Simulation summary

Formula & Symmetry & Method & Result \\
\hline
Li2In2SiSe6 & Cc, monoclinic & r²SCAN + spin-orbit coupling & valence-band spin splitting Δ_v 6 meV; linear-in-k valence-band spin-splitting parameter 0.12 eV Å; conduction band spin-splitting energy 0.00 meV \\
C24H16Au2N8Pt & P-1, triclinic & r²SCAN + spin-orbit coupling & valence-band spin splitting Δ_v 0.00 meV; linear-in-k valence-band spin-splitting parameter 0.00 eV Å; conduction band spin-splitting energy 0.00 meV; linear spin-splitting coefficient of the conduction band 0.00 eV Å \\
InGa2PaCl8 & P2/m, monoclinic & r²SCAN + spin-orbit coupling & valence-band spin splitting Δ_v 0.00 meV; linear-in-k valence-band spin-splitting parameter 0.00 eV Å; conduction band spin-splitting energy 0.00 meV; linear spin-splitting coefficient of the conduction band 0.00 eV Å \\
Li4SnGeO6 & C2, monoclinic & r²SCAN + spin-orbit coupling & valence-band spin splitting Δ_v 0.00 meV; conduction band spin-splitting energy 0.00 meV \\
CsNaPtAs2 & Cmcm, orthorhombic & r²SCAN + spin-orbit coupling & valence-band spin splitting Δ_v 0.00 meV; linear-in-k valence-band spin-splitting parameter 0.00 eV Å; conduction band spin-splitting energy 0.00 meV; linear spin-splitting coefficient of the conduction band 0.00 eV Å \\
Ti2OsPtSb2 & I-42d, tetragonal & r²SCAN + spin-orbit coupling & valence-band spin splitting Δ_v 0.00 meV; conduction band spin-splitting energy 0.00 meV \\
Rb3AsSe16 & Fd-3, cubic & r²SCAN + spin-orbit coupling & valence-band spin splitting Δ_v 0.00 meV; linear-in-k valence-band spin-splitting parameter 0.00 eV Å; conduction band spin-splitting energy 0.00 meV; linear spin-splitting coefficient of the conduction band 0.00 eV Å \\
SrSi2O5 & Cmce, orthorhombic & r²SCAN + spin-orbit coupling & valence-band spin splitting Δ_v 0.00 meV; linear-in-k valence-band spin-splitting parameter 0.00 eV Å; conduction band spin-splitting energy 0.00 meV; linear spin-splitting coefficient of the conduction band 0.00 eV Å \\
AgGaTe3 & C2/c, monoclinic & r²SCAN + spin-orbit coupling & valence-band spin splitting Δ_v 0.00 meV; linear-in-k valence-band spin-splitting parameter 0.00 eV Å; conduction band spin-splitting energy 0.00 meV; linear spin-splitting coefficient of the conduction band 0.00 eV Å \\
NaCa2ReN4 & Pmn2_1, orthorhombic & r²SCAN + spin-orbit coupling & valence-band spin splitting Δ_v 0.00 meV; conduction band spin-splitting energy 0.00 meV; linear spin-splitting coefficient of the conduction band 0.07 eV Å \\
RbTlIn2Br8 & I-4 & r²SCAN + spin-orbit coupling & valence-band spin splitting Δ_v 54 meV; conduction band spin-splitting energy 110 meV \\
CaTeO3 & P21 & r²SCAN + spin-orbit coupling & valence-band spin splitting Δ_v 0.00 meV; conduction band spin-splitting energy 4 meV \\